Simulation summary

With r²SCAN+rVV10, we obtain for an unsupported 6-cation-layer HfO2 (-111) slab cleaved from the monoclinic P21/c phase (bare, doped with 1 Zr for Hf per 44 Å² cell, dopants in the second cation layer) (remark: not checked against measurements) a mean bond-vector displacement upon doping in cation plane 1 from the face nearest the dopants of 0.01 angstrom, a mean bond-vector displacement upon doping in cation plane 2 from the face nearest the dopants of 0.01 angstrom, a mean bond-vector displacement upon doping in cation plane 3 from the face nearest the dopants of 0.00 angstrom, a mean bond-vector displacement upon doping in cation plane 4 from the face nearest the dopants of 0.00 angstrom, a mean bond-vector displacement upon doping in cation plane 5 from the face nearest the dopants of 0.00 angstrom and a mean bond-vector displacement upon doping in cation plane 6 from the face nearest the dopants of 0.00 angstrom.
With r²SCAN+rVV10, we obtain for a free-standing (100) film of 6 cation layers cut from polar orthorhombic (Pca21) Hf0.5Zr0.5O2 (polar axis c, Hf and Zr in alternate planes, 1×2 cell, bare, doped with 1 Sr for Hf and 1 O vacancy per 51 Å² cell, dopants in the outermost cation layer at the face with the lower vacuum level before doping) (remark: not checked against measurements) a mean bond-vector displacement upon doping in cation plane 1, counted from the undoped film's higher-vacuum-level face of 0.01 angstrom, a mean bond-vector displacement upon doping in cation plane 2, counted from the undoped film's higher-vacuum-level face of 0.01 angstrom, a mean bond-vector displacement upon doping in cation plane 3, counted from the undoped film's higher-vacuum-level face of 0.03 angstrom, a mean bond-vector displacement upon doping in cation plane 4, counted from the undoped film's higher-vacuum-level face of 0.12 angstrom, a mean bond-vector displacement upon doping in cation plane 5, counted from the undoped film's higher-vacuum-level face of 0.38 angstrom and a mean bond-vector displacement upon doping in cation plane 6, counted from the undoped film's higher-vacuum-level face of 0.82 angstrom.
Calculations on a substrate-free ZrO2 film with a thickness of 6 cation layers, cut parallel to the (001) plane of the polar Pca21 crystal (polar axis c, 1×2 cell, with 2 × (OH⁻ added on the positive face and H⁺ added on the negative face), doped with 1 Nb for Zr and 1 N for O per 53 Å² cell, dopants in the middle layers) with r²SCAN+rVV10 (remark: not checked against measurements) yield an average bond-vector distortion on doping, cation layer 1 counted from the P⁺ face of 0.01 angstrom, an average bond-vector distortion on doping, cation layer 2 counted from the P⁺ face of 0.01 angstrom, an average bond-vector distortion on doping, cation layer 3 counted from the P⁺ face of 0.04 angstrom, an average bond-vector distortion on doping, cation layer 4 counted from the P⁺ face of 0.08 angstrom, an average bond-vector distortion on doping, cation layer 5 counted from the P⁺ face of 0.05 angstrom and an average bond-vector distortion on doping, cation layer 6 counted from the P⁺ face of 0.03 angstrom.
With r²SCAN+rVV10, we obtain for a substrate-free Hf0.5Zr0.5O2 film with a thickness of 6 cation layers, cut parallel to the (010) plane of the polar Pca21 crystal (polar axis c, Hf and Zr in alternate planes, 2×1 cell, bare, doped with 1 La for Hf and 1 interstitial H per 53 Å² cell, dopants in the second cation layer) (remark: not checked against measurements) a mean bond-vector displacement upon doping in cation plane 1 from the face nearest the dopants of 0.18 angstrom, a mean bond-vector displacement upon doping in cation plane 2 from the face nearest the dopants of 0.19 angstrom, a mean bond-vector displacement upon doping in cation plane 3 from the face nearest the dopants of 0.09 angstrom, a mean bond-vector displacement upon doping in cation plane 4 from the face nearest the dopants of 0.03 angstrom, a mean bond-vector displacement upon doping in cation plane 5 from the face nearest the dopants of 0.01 angstrom and a mean bond-vector displacement upon doping in cation plane 6 from the face nearest the dopants of 0.01 angstrom.
Calculations on a free-standing (-111) film of 6 cation layers cut from monoclinic (P21/c) HfO2 (bare, doped with 1 Al for Hf and 1 F for O per 44 Å² cell, dopants in the outermost cation layer) with r²SCAN+rVV10 (remark: not checked against measurements) yield a mean bond-vector displacement upon doping in cation plane 1 from the face nearest the dopants of 0.33 angstrom, a mean bond-vector displacement upon doping in cation plane 2 from the face nearest the dopants of 0.15 angstrom, a mean bond-vector displacement upon doping in cation plane 3 from the face nearest the dopants of 0.05 angstrom, a mean bond-vector displacement upon doping in cation plane 4 from the face nearest the dopants of 0.03 angstrom, a mean bond-vector displacement upon doping in cation plane 5 from the face nearest the dopants of 0.01 angstrom and a mean bond-vector displacement upon doping in cation plane 6 from the face nearest the dopants of 0.01 angstrom.
With r²SCAN+rVV10, we obtain for an unsupported 6-cation-layer ZrO2 (111) slab cleaved from the monoclinic P21/c phase (bare, doped with 2 Al for Zr and 1 O vacancy per 49 Å² cell, dopants in the second cation layer) (remark: not checked against measurements) a mean bond-vector displacement upon doping in cation plane 1 from the face nearest the dopants of 0.75 angstrom, a mean bond-vector displacement upon doping in cation plane 2 from the face nearest the dopants of 0.54 angstrom, a mean bond-vector displacement upon doping in cation plane 3 from the face nearest the dopants of 0.08 angstrom, a mean bond-vector displacement upon doping in cation plane 4 from the face nearest the dopants of 0.03 angstrom, a mean bond-vector displacement upon doping in cation plane 5 from the face nearest the dopants of 0.01 angstrom and a mean bond-vector displacement upon doping in cation plane 6 from the face nearest the dopants of 0.00 angstrom.
With r²SCAN+rVV10, we obtain for a substrate-free HfO2 film with a thickness of 6 cation layers, cut parallel to the (111) plane of the polar Pca21 crystal (polar axis c, 1×2 cell, with 2 × (OH⁻ added on the positive face and H⁺ added on the negative face), doped with 2 Y for Hf and 1 O vacancy per 90 Å² cell, dopants in the outermost cation layer at the polarization's positive face) (remark: not checked against measurements) an average bond-vector distortion on doping, cation layer 1 counted from the P⁺ face of 0.34 angstrom, an average bond-vector distortion on doping, cation layer 2 counted from the P⁺ face of 0.07 angstrom, an average bond-vector distortion on doping, cation layer 3 counted from the P⁺ face of 0.01 angstrom, an average bond-vector distortion on doping, cation layer 4 counted from the P⁺ face of 0.00 angstrom, an average bond-vector distortion on doping, cation layer 5 counted from the P⁺ face of 0.00 angstrom and an average bond-vector distortion on doping, cation layer 6 counted from the P⁺ face of 0.00 angstrom.
Calculations on an unsupported 6-cation-layer ZrO2 (101) slab cleaved from the tetragonal P42/nmc phase (indexed on a 3.6 × 3.6 × 5.2 Å cell, with 2 H2O taken up on each face, doped with 2 Gd for Zr and 1 O vacancy per 45 Å² cell, dopants in the second cation layer) with r²SCAN+rVV10 (remark: not checked against measurements; includes a lasting rearrangement of the host) yield a mean bond-vector displacement upon doping in cation plane 1 from the face nearest the dopants of 0.68 angstrom, a mean bond-vector displacement upon doping in cation plane 2 from the face nearest the dopants of 0.42 angstrom, a mean bond-vector displacement upon doping in cation plane 3 from the face nearest the dopants of 0.10 angstrom, a mean bond-vector displacement upon doping in cation plane 4 from the face nearest the dopants of 0.04 angstrom, a mean bond-vector displacement upon doping in cation plane 5 from the face nearest the dopants of 0.02 angstrom and a mean bond-vector displacement upon doping in cation plane 6 from the face nearest the dopants of 0.01 angstrom.
Calculations on an unsupported 6-cation-layer HfO2 (001) slab cleaved from the monoclinic P21/c phase (2×1 cell, bare, doped with 1 La for Hf and 1 F for O per 53 Å² cell, dopants in the outermost cation layer) with r²SCAN+rVV10 (remark: not checked against measurements) yield a mean bond-vector displacement upon doping in cation plane 1 from the face nearest the dopants of 0.33 angstrom, a mean bond-vector displacement upon doping in cation plane 2 from the face nearest the dopants of 0.09 angstrom, a mean bond-vector displacement upon doping in cation plane 3 from the face nearest the dopants of 0.03 angstrom, a mean bond-vector displacement upon doping in cation plane 4 from the face nearest the dopants of 0.01 angstrom, a mean bond-vector displacement upon doping in cation plane 5 from the face nearest the dopants of 0.01 angstrom and a mean bond-vector displacement upon doping in cation plane 6 from the face nearest the dopants of 0.01 angstrom.
Calculations on a free-standing (001) film of 6 cation layers cut from monoclinic (P21/c) ZrO2 (2×1 cell, bare, doped with 2 Sm for Zr and 1 O vacancy per 54 Å² cell, dopants in the outermost cation layer) with r²SCAN+rVV10 (remark: not checked against measurements) yield a mean bond-vector displacement upon doping in cation plane 1 from the face nearest the dopants of 0.69 angstrom, a mean bond-vector displacement upon doping in cation plane 2 from the face nearest the dopants of 0.30 angstrom, a mean bond-vector displacement upon doping in cation plane 3 from the face nearest the dopants of 0.13 angstrom, a mean bond-vector displacement upon doping in cation plane 4 from the face nearest the dopants of 0.07 angstrom, a mean bond-vector displacement upon doping in cation plane 5 from the face nearest the dopants of 0.04 angstrom and a mean bond-vector displacement upon doping in cation plane 6 from the face nearest the dopants of 0.04 angstrom.